Calculated properties

SrCu₅P₃ in Cmcm, no. 63 / r2SCAN / Cu 3d orbital occupancy per atom: 9.7 / occupied Cu 3d band centre relative to E_F: -3.48 eV / P 3p orbital occupancy per atom: 4.3 / occupied P 3p band centre relative to E_F: -4.07 eV
V₂B in I4/mcm, no. 140 / r2SCAN / V 3d orbital occupancy per atom: 3.9 / occupied V 3d band centre relative to E_F: -1.95 eV / B 2p orbital occupancy per atom: 2.7 / occupied B 2p band centre relative to E_F: -3.44 eV
LaTa2Fe9 in R-3m / r2SCAN / Fe 3d orbital occupancy per atom: 6.7 / occupied Fe 3d band centre relative to E_F: -2.59 eV
Mg3AgGa2 in P4/mmm / r2SCAN / Ag 4d orbital occupancy per atom: 9.9 / occupied Ag 4d band centre relative to E_F: -5.54 eV / Ga 4s orbital occupancy per atom: 1.6 / occupied Ga 4s band centre relative to E_F: -5.97 eV / Ga 4p orbital occupancy per atom: 2.9 / occupied Ga 4p band centre relative to E_F: -2.98 eV
La2Pt4GaAs3 in P-4m2 / r2SCAN / As 4p orbital occupancy per atom: 3.5 / occupied As 4p band centre relative to E_F: -4.54 eV
NiSnS in P2₁3, no. 198 / r2SCAN / Ni 3d orbital occupancy per atom: 8.8 / occupied Ni 3d band centre relative to E_F: -2.07 eV / Sn 5s orbital occupancy per atom: 1.6 / occupied Sn 5s band centre relative to E_F: -6.93 eV / Sn 5p orbital occupancy per atom: 2.3 / S 3p orbital occupancy per atom: 4.6
Sr3In9Al2 in Immm / r2SCAN / In 5s orbital occupancy per atom: 1.2 / occupied In 5s band centre relative to E_F: -5.58 eV / In 5p orbital occupancy per atom: 2.2 / occupied In 5p band centre relative to E_F: -2.93 eV / Al 3p orbital occupancy per atom: 2.1 / occupied Al 3p band centre relative to E_F: -3.22 eV
Ba2AuTe2F2 in P-4m2 / r2SCAN+rVV10 / Ba 5p orbital occupancy per atom: 6.0 / occupied Ba 5p band centre relative to E_F: -12.72 eV / Au 5d orbital occupancy per atom: 9.7 / occupied Au 5d band centre relative to E_F: -4.32 eV / Te 5s orbital occupancy per atom: 1.9 / occupied Te 5s band centre relative to E_F: -10.76 eV
AsTe in P-1, no. 2 / r2SCAN+rVV10 / Te 5p orbital occupancy per atom: 4.1 / occupied Te 5p band centre relative to E_F: -2.91 eV
LuPu2O6 in Immm / r2SCAN+U / Lu 5d orbital occupancy per atom: 1.1 / occupied Lu 5d band centre relative to E_F: -3.72 eV / Lu 4f orbital occupancy per atom: 14 / occupied Lu 4f band centre relative to E_F: -2.76 eV / Pu 6d orbital occupancy per atom: 1.4 / occupied Pu 6d band centre relative to E_F: -4.23 eV
Ni₂GaGe₃ in C222₁, no. 20 / r2SCAN / Ni 3d orbital occupancy per atom: 8.9 / occupied Ni 3d band centre relative to E_F: -2.65 eV / Ga 4s orbital occupancy per atom: 1.2 / occupied Ga 4s band centre relative to E_F: -7.05 eV / Ga 4p orbital occupancy per atom: 2.1 / occupied Ga 4p band centre relative to E_F: -4.79 eV
C₁₄H₁₂ClN₃OS in P-1, no. 2 / r2SCAN+rVV10 / N 2p orbital occupancy per atom: 3.5 / centroid of the occupied N 2p PDOS (E_VBM = 0): -5.40 eV / S 3p orbital occupancy per atom: 4.4 / centroid of the occupied S 3p PDOS (E_VBM = 0): -1.41 eV / Cl 3p orbital occupancy per atom: 5.1 / centroid of the occupied Cl 3p PDOS (E_VBM = 0): -3.61 eV
Zr2Si2SeS in P4mm / r2SCAN / Zr 4d orbital occupancy per atom: 3.0 / occupied Zr 4d band centre relative to E_F: -3.52 eV / Si 3p orbital occupancy per atom: 2.8 / occupied Si 3p band centre relative to E_F: -3.94 eV / Se 4p orbital occupancy per atom: 4.5 / occupied Se 4p band centre relative to E_F: -4.23 eV
Y₁₃Mg₂ in P-1, no. 2 / r2SCAN / Y 4d orbital occupancy per atom: 2.1 / occupied Y 4d band centre relative to E_F: -0.95 eV
Ba₂In₁₅Bi₂ in R-3m, no. 166 / r2SCAN / Ba 5p orbital occupancy per atom: 6.0 / occupied Ba 5p band centre relative to E_F: -14.51 eV / In 5s orbital occupancy per atom: 1.3 / occupied In 5s band centre relative to E_F: -4.96 eV / In 5p orbital occupancy per atom: 1.9 / occupied In 5p band centre relative to E_F: -3.36 eV
AgPdAs₂O₇ in C2, no. 5 / r2SCAN / Ag 4d orbital occupancy per atom: 9.8 / centroid of the occupied Ag 4d PDOS (E_VBM = 0): -1.47 eV / Pd 4d orbital occupancy per atom: 8.2 / centroid of the occupied Pd 4d PDOS (E_VBM = 0): -3.14 eV / As 4s orbital occupancy per atom: 0.6 / centroid of the occupied As 4s PDOS (E_VBM = 0): -10.12 eV